gallium nitride, H-Mn pair (H_{i}–Mn_{Ga}), charge +1, Cs symmetry, local vibrational mode: the 2nd highest of 4, a bend or wag of H across its bond to N
functional: r²SCAN
remark: may lie within the host's longitudinal optical band
harmonic wavenumber: 769 cm-1
harmonic wavenumber (¹⁵N in place of ¹⁴N at an N 1.02 Å from the defect's H): 764 cm-1

substitutional Ta on one Si site 1.5 Å below the Si-terminated IrSi(011) surface, indexed with b < a < c
functional: r²SCAN+rVV10 on rescaled rev-vdW-DF2 geometries
remark: the same calculation in rev-vdW-DF2 missed its lab check on pure metals; a whole plane shifted sideways, so it may depend on the slab's size; reference state: a whole plane shifted sideways, so it may depend on the slab's size
segregation energy (from the like site 4.5 Å deep, negative if this site is favored): 0.11 eV

bare Cu(111), surface Cu atom (bonded to 9 Cu, and to 2 Si of the adsorbate; 0.1 Å above the adsorbate-free surface's top heavy atom) beside intact adsorbed Si2H6, coverage 1.14 per nm²
functional: r²SCAN on r²SCAN+rVV10 geometries
remark: partly dissociated, with a bond stretched by over 18%; at best metastable, as a reacted form is lower
Bader charge of Cu (ground state): -0.19 e
Bader charge of Cu (with the core hole, counting its charge): 0.38 e

gas-phase dissociative ionization e⁻ + SiMe2Cl → SiMe2 + Cl⁺ + 2 e⁻
functional: B2GP-PLYP-D3(BJ)//ωB97X-D3(BJ)
remark: not checked against measurements
thermochemical threshold energy at 0 K: 16.70 eV

transition state of the gas-phase reaction HfCpCl3 + SiH(OSiH3)3 → Hf(Si(OSiH3)3)Cl3 + CpH, singlet path; second reactant: a molecular model of a hydride; surface modeled: silica
functional: ωB97X-D3(BJ)
remark: another of the model's groups binds in the highest saddle, which may lie too low
magnitude of the imaginary frequency: 69 cm-1
Hf-Si distance (additional bond between the two reactants): 3.35 Å
Hf-Si Mayer bond order (additional bond between the two reactants): 0.19
Hf-H distance (additional bond between the two reactants): 2.16 Å
Hf-H Mayer bond order (additional bond between the two reactants): 0.24
total Hirshfeld charge on the first reactant's atoms: 0.17 e

Heusler MgNi2In (Fm-3m)
functional: RPBE + Boltzmann transport with electron-phonon scattering
remark: the same calculation in r2SCAN missed its lab check
phonon-limited resistivity at 295 K: 7.09 μΩ cm
electron mean free path at 295 K, as ρλ over the phonon-limited resistivity: 11.1 nm

H-terminated Si0.5Ge0.5(100)-(2×1) (one H per dimer atom), AsH3 adsorbed, 1.22 nm² periodic slab model
functional: ωB97M-V//r²SCAN+rVV10
remark: not checked against measurements; one random arrangement of the alloy
molecular adsorption energy (negative if bound): -0.30 eV

Mo3Al8 (C2/m), no grain boundaries, completely diffuse surface scattering, orientation average
functional: PBEsol + a Boltzmann size-effect model
remark: not checked against measurements; its bulk resistivity comes from a calculation that missed its lab check; it has a gap in HSE06, so may be no metal
thin-film resistivity at 295 K (5 nm thick): 656 μΩ cm
thin-film resistivity at 295 K (10 nm thick): 467 μΩ cm
thin-film resistivity at 295 K (20 nm thick): 356 μΩ cm
thin-film resistivity at 295 K (50 nm thick): 280 μΩ cm

N-doped Pca2₁ ZrO2 with N substituting on 3.12% of the anion sublattice and compensating O vacancies on 1.56% of O sites, film orientation: (001), biaxial strain: +2%, cell: Zr32O61N2
functional: r²SCAN+rVV10
mean Born effective charge of Zr: 5.32 e
mean Born effective charge of O: -2.69 e
mean Born effective charge of N: -3.17 e

gas-phase reaction Hf(CH3O)3Cp + Si(O)(OSiH3)2 → Hf(OSi(OSiH3)2(cyclo[CHCHCHCHCH]))(CH3O)3, second reactant: a molecular model of a silanone, which is an Si=O; surface modeled: silica
functional: r²SCAN-D4//ωB97X-D3(BJ)
remark: not checked against measurements
reaction enthalpy at 298 K: -245.9 kJ/mol

amorphous indium gallium oxide with an atomic In:Ga ratio of 2:1, O atom (bonded to 1 In and 2 Ga; 3.88 Å from the defect) at an O vacancy (charge +2; the missing O was bonded to 3 In and 1 Ga; nearest metals Ga at 2.1 Å, In at 2.2 Å, In at 2.6 Å, In at 2.6 Å and Ga at 3.3 Å)
functional: HSE06 on r²SCAN geometries
remark: such values missed their lab check; a learned potential made the glass
quadrupole coupling C_Q of ¹⁷O: 4.30 MHz

amorphous indium gallium oxide with an atomic In:Ga ratio of 3:1, O atom (bonded to 4 In; to 3 In without the defect; 2.89 Å from the defect) at interstitial H (charge +1; as a hydroxyl; nearest metals In at 2.6 Å, In at 2.7 Å, In at 2.8 Å, In at 2.9 Å and In at 3.0 Å)
functional: r²SCAN
remark: such values missed their lab check; a learned potential made the glass; includes a lasting rearrangement of the glass
quadrupole coupling C_Q of ¹⁷O: -3.55 MHz
field-gradient asymmetry η: 0.89

interstitial Cl in amorphous InGaZnO4, at a site where it rests at charge -1 as a chloride ion, with Cl bonded to Ga at 2.50 Å, In at 2.66 Å, Zn at 2.77 Å, In at 2.96 Å, Fermi level at the conduction band minimum, against ½Cl2
functional: HISS
remark: a learned potential made the glass; not checked against measurements; one site in one model
formation energy (charge -1): -1.31 eV

ruthenium, substitutional Sn atom (Sn_{Ru})
functional: GGA-PBEsol
remark: this method missed its lab check
lowest principal value of the elastic dipole (positive if it expands the crystal): 10.9 eV
middle principal value of the elastic dipole (positive if it expands the crystal): 10.9 eV
highest principal value of the elastic dipole (positive if it expands the crystal): 16.2 eV

the aqueous cleavage of the Si-N bond of Si(OH)3-NHBH2 (a cluster model of SiBN) by HF, 3 further explicit waters, etchant at 1 mol/L, associative path
functional: DLPNO-CCSD(T)/CBS//B3LYP-D4 plus ωB97M-V/SMD solvation
remark: this method missed its lab check
Gibbs energy of the reactant complex relative to the separated reactants (25 °C): 22.4 kJ/mol
Gibbs energy of the first transition state relative to the separated reactants (Si-F forms and H transfer, 25 °C): 65.8 kJ/mol
Gibbs energy of the intermediate relative to the separated reactants (adduct, 25 °C): 43.3 kJ/mol
Gibbs energy of the second transition state relative to the separated reactants (Si-N breaks and H transfer, 25 °C): 77.2 kJ/mol
Gibbs energy of the product complex relative to the separated reactants (25 °C): -45.7 kJ/mol

amorphous Si2N2O with 1.7 NH2, 3.4 OH and 3.4 NH per nm², reaction O-H* + GeH4 → O-GeH3* + H2, 1.18 nm² cell, gas at 10 Pa
functional: transition-state theory on optB88-vdW//r²SCAN+rVV10
remark: not checked against measurements; its edge-sharing tetrahedra may be unusually reactive; one patch of a glass that a learned potential made; the slab has a lower form
log10 of the rate constant of desorption of the gaseous product in s⁻¹ (250 °C): 12.0

the gas-phase dissociative ionization e⁻ + InH3(PH3) → InH3 + PH3⁺ + 2 e⁻
functional: r²SCAN-D4//ωB97X-D3(BJ)
remark: not checked against measurements
thermochemical threshold energy at 0 K: 10.12 eV

hydroxylated α-quartz SiO2(0001) with 9.7 geminal silanols per nm², after adsorption of 1.4 HF per nm², reaction HF(g) → HF(surface, split or whole), in-plane supercell area: 1.44 nm2
functional: rev-vdW-DF2//r²SCAN+rVV10
remark: not checked against measurements
mean reaction energy (from zero up to this coverage): -0.64 eV
mean reaction energy (from 0.7 per nm² up to this coverage): -0.66 eV

oxygen vacancy in 2:3:1 amorphous In-Ga-Zn oxide (In:Ga:Zn cation ratio)
functional: HSE
remark: a learned potential made the glass; not checked against measurements; the RPA puts such levels lower in energy
standard deviation over samples of the transition level (+2/0, between each charge's most stable site): 0.09 eV

diamond (carbon), lattice vacancy (V_{C}), charge -1, spin 3/2, about Td symmetry, nucleus: C with 3 C at 1.50 Å, with the most spin, mean of 4 alike
functional: HSE
principal ¹³C hyperfine value (smallest in size): 73.6 MHz
principal ¹³C hyperfine value (middle in size): 73.6 MHz
principal ¹³C hyperfine value (largest in size): 136 MHz
core-polarization part of the isotropic ¹³C hyperfine coupling: -23.3 MHz

(Be, Si)-codoped w-GaN with Be on 12.5% and Si on 12.5% of cation sites, zero stress, one Ga36Be6Si6N48 special quasirandom structure (SQS)
functional: HSE
remark: this method missed its lab check
theoretical band gap (counting any defect levels): 3.30 eV

O-site F in amorphous Ga-Zn mixed oxide ([Ga]:[Zn] = 1:5), oxygen site, original nearest neighbors: Ga 1.87 Å, Zn 2.02 Å, Zn 2.03 Å, Zn 2.12 Å
functional: HSE06 (relaxed in HSE06)
remark: a learned potential made the glass; not checked against measurements; one site in one model
reaction energy of filling the O vacancy (negative if favourable) (from ½F2, charge 0 when empty and +1 when filled, Fermi level at the conduction band minimum): -4.37 eV
reaction energy of filling the O vacancy (negative if favourable) (from ½F2, charge +2 when empty and +1 when filled, Fermi level at the conduction band minimum): -4.48 eV

polar orthorhombic Hf0.5Zr0.5O2 (space group 29) with a cation-site Ti fraction of 6.25%, (111) thin film, -3% epitaxial strain, one Hf15Zr15Ti2O64 SQS supercell, lowest unconstrained path found for ferroelectric switching of 32 f.u.
functional: r²SCAN+rVV10
remark: not checked against measurements; the path passes a structure below both polar states
switching barrier: 15.3 meV per formula unit

AlTi2C MAX phase (P63/mmc)
functional: HSE
remark: not checked against measurements
product ρλ of resistivity and mean free path (constant mean free path, along a): 12.5 ×10⁻¹⁶ Ω m²
product ρλ of resistivity and mean free path (constant mean free path, along c): 54.4 ×10⁻¹⁶ Ω m²
product ρλ of resistivity and mean free path (constant mean free path, averaged over directions): 16.8 ×10⁻¹⁶ Ω m²

gaseous As(vinyl), name: vinylarsenic
functional: ωB97X-D3(BJ)
As-C distance (center to ligand): 1.900 Å

Au5Sr (P6/mmm)
functional: r²SCAN
remark: not checked against measurements
Fermi surface area summed over both spins: 23.7 Å⁻²
mean Fermi velocity: 10.3 ×10⁵ m/s
density of states at the Fermi level: 0.330 states/(eV atom)

fluorinated anatase TiO2(001), with 4.7 terminal F per nm², etch step HF(g) → F (on 1 Ti) + H (on 1 O) (HF splitting its H-F bond, starting over Ti and O), 1.28 nm² cell
functional: r²SCAN+rVV10
remark: not checked against measurements
activation barrier (from the adsorbed state): 0.02 eV
transition-state energy (relative to the separated reactants): -0.33 eV
reverse barrier: 0.58 eV
overall barrier (largest rise from any state to a later one): 0.02 eV

Ge (Fd-3m) with N on 1.85% of the Ge sites (8.1×10²⁰ cm⁻³), periodic array of neutral dopants, at the undoped r2SCAN lattice, no spin-orbit coupling, conduction band edge taken at L
functional: TASK on r²SCAN geometries
remark: not checked against measurements; one dopant per cell can't show mixed charge states
number of free carriers per dopant in the host's bands: 0.00

isolated Rh⁰–Au⁰ atom pair, lowest electronic state found, unrestricted calculation
functional: scalar-relativistic r²SCAN
expectation value of S² (0.9 Å apart): 2.02
expectation value of S² (1 Å apart): 2.03
expectation value of S² (1.1 Å apart): 2.02
expectation value of S² (1.2 Å apart): 6.01
expectation value of S² (1.3 Å apart): 6.01
expectation value of S² (1.4 Å apart): 2.19

bare TiN(100) surface versus an amorphous SiO2 surface with 4.1 OH per nm², initial uptake of tricarbonyl(trimethylenemethane)ruthenium after the inhibitor pyridine (100 Pa; a full layer wherever it stays), precursor supplied at 10 Pa
functional: transition-state theory on rev-vdW-DF2//r²SCAN+rVV10 (no better than guessing on published processes)
remark: this method missed its lab check on sticking probabilities; first steps on ideal surfaces, not a film's selectivity; one patch of a glass that a learned potential made; the limits are for a further step that takes 1 s or no time; the reference surface relaxed to a lower form; the slab has a lower form; this approach missed its lab check on selectivity; uptake on TiN(100) is rough
lower limit of log10 of the uptake rate on TiN(100) over that on SiO2 (150 °C): -22.2
lower limit of log10 of the uptake rate on TiN(100) over that on SiO2 (250 °C): -20.5
lower limit of log10 of the uptake rate on TiN(100) over that on SiO2 (350 °C): -19.1
upper limit of log10 of the uptake rate on TiN(100) over that on SiO2 (150 °C): -15.4
upper limit of log10 of the uptake rate on TiN(100) over that on SiO2 (250 °C): -10.4
upper limit of log10 of the uptake rate on TiN(100) over that on SiO2 (350 °C): -6.8

AlCl3 on the Al/Sc-terminated (111) surface of Al3Sc
functional: r²SCAN+rVV10//rev-vdW-DF2
remark: the same calculation in rev-vdW-DF2 missed its lab check on binding energies
harmonic free energy of adsorption at 10 Pa (200 °C): -0.65 eV
harmonic free energy of adsorption at 10 Pa (300 °C): -0.42 eV
harmonic free energy of adsorption at 10 Pa (400 °C): -0.18 eV

reaction MoF2* + H* → MoF* + HF* on Si-terminated Mo3Si(110)
functional: harmonic transition-state theory on RPBE//rev-vdW-DF2
remark: the saddle is only one stage's, and another may be higher; DFT didn't follow the whole path
log10 of the forward rate constant in s⁻¹ (200 °C, per site at unit coverages): 2.1
log10 of the forward rate constant in s⁻¹ (300 °C, per site at unit coverages): 4.1
log10 of the forward rate constant in s⁻¹ (400 °C, per site at unit coverages): 5.4
log10 of the backward rate constant in s⁻¹ (300 °C, per site at unit coverages): 6.5